Computed values

Compound & Space group & Functional & Nearest neighbours (Mg–As) [Å] & Nearest neighbours (La–As) [Å] \\
\hline
hexagonal As$_{3}$LaMg$_{3}$ & P6$_{3}$/mmc & r2SCAN+rVV10 & 2.52 & 3.09 \\